Computed values

According to ωB97M-V/SMD//B3LYP-D4 with no outer waters, V(H2O)6²⁺ (aq) (octahedral coordination, spin quartet) has an IAO charge on V of 1.17 e, a mean q_IAO per H₂O ligand of 0.14 e, a partial charge on the most positive H atom from intrinsic atomic orbital analysis of 0.435 e and a V spin population of 2.95. At the ωB97M-V/SMD//B3LYP-D4 with no outer waters level, [VO2(H3SiO4)(OH)]- in aqueous media (tetrahedral, singlet, ligand bound by 1 O, protonated at O ×3; ligand, in any protonation state: silicate) shows an IAO charge on V of 1.43 e, an intrinsic atomic orbital (IAO) charge of the H3SiO4 ligand of -0.55 e, a hydroxo ligand charge q(OH) from IAO population analysis of -0.44 e, a ⟨q_IAO(O_oxo)⟩ of -0.72 e and a partial charge on the most positive H atom from intrinsic atomic orbital analysis of 0.424 e. At the ωB97M-V/SMD//B3LYP-D4 with no outer waters level, V(OH)(H2O)5²⁺ (aq) (S = 1 state in an octahedral environment) shows an IAO charge on V of 1.49 e, a mean q_IAO per H₂O ligand of 0.19 e, a hydroxo ligand charge q(OH) from IAO population analysis of -0.41 e, a partial charge on the most positive H atom from intrinsic atomic orbital analysis of 0.450 e and a V spin population of 2.00. At the ωB97M-V/SMD//B3LYP-D4 with no outer waters level, [VOF4]²⁻ dissolved in water (distorted square pyramidal, doublet) shows an IAO charge on V of 1.53 e, a mean q_IAO per F ligand of -0.70 e, a q_IAO(O_oxo) of -0.73 e and a V spin population of 1.04. At the ωB97M-V/SMD//B3LYP-D4 with no outer waters level, aqueous [VOCl(OH)(H2O)3]⁺ (distorted octahedral, singlet) shows an IAO charge on V of 1.40 e, a partial charge of the coordinated chlorine atom in the intrinsic atomic orbital basis of -0.41 e, a mean q_IAO per H₂O ligand of 0.18 e, a q_IAO(O_oxo) of -0.33 e, a hydroxo ligand charge q(OH) from IAO population analysis of -0.21 e and a partial charge on the most positive H atom from intrinsic atomic orbital analysis of 0.454 e. According to ωB97M-V/SMD//B3LYP-D4 with no outer waters, aqueous [VO3Cl]²⁻ (tetrahedral, singlet) has an IAO charge on V of 1.26 e, a partial charge of the coordinated chlorine atom in the intrinsic atomic orbital basis of -0.60 e and a ⟨q_IAO(O_oxo)⟩ of -0.89 e. According to ωB97M-V/SMD//B3LYP-D4 with no outer waters, [VO(O2)2(H2O)]- in aqueous media (roughly pentagonal pyramidal, singlet, ligand bound by 4 O; ligand, in any protonation state: peroxide) has an IAO charge on V of 1.36 e, an avg. IAO charge on a bound O2 ligand of -0.96 e, an IAO-derived charge of the aquo ligand of 0.18 e, a q_IAO(O_oxo) of -0.62 e and a partial charge on the most positive H atom from intrinsic atomic orbital analysis of 0.441 e. According to ωB97M-V/SMD//B3LYP-D4 with no outer waters, the water-solvated [VO(C2H3O2)(OH)2(H2O)] complex (distorted octahedral, singlet, ligand bound by 2 carboxyl O; ligand, in any protonation state: acetate) has an IAO charge on V of 1.48 e, an intrinsic atomic orbital charge on the acetate ligand of -0.50 e, a mean partial charge per coordinated hydroxide in the intrinsic atomic orbital basis of -0.33 e, an IAO-derived charge of the aquo ligand of 0.09 e, a q_IAO(O_oxo) of -0.42 e and a partial charge on the most positive H atom from intrinsic atomic orbital analysis of 0.425 e. According to ωB97M-V/SMD//B3LYP-D4 with no outer waters, [V(NH3)(H2O)5]³⁺(aq) (S = 1 state in an octahedral environment) has an IAO charge on V of 1.57 e, an intrinsic atomic orbital charge on the ammonia ligand of 0.28 e, a mean q_IAO per H₂O ligand of 0.23 e, a partial charge on the most positive H atom from intrinsic atomic orbital analysis of 0.459 e and a V spin population of 2.00. At the ωB97M-V/SMD//B3LYP-D4 with no outer waters level, [VOF2(HF)(H2O)2]⁺(aq) (distorted octahedral structure, 2S + 1 = 1) shows an IAO charge on V of 1.61 e, a mean q_IAO per F ligand of -0.44 e, an intrinsic atomic orbital (IAO) charge of the HF ligand of 0.05 e, a mean q_IAO per H₂O ligand of 0.25 e, a q_IAO(O_oxo) of -0.28 e and a partial charge on the most positive H atom from intrinsic atomic orbital analysis of 0.521 e.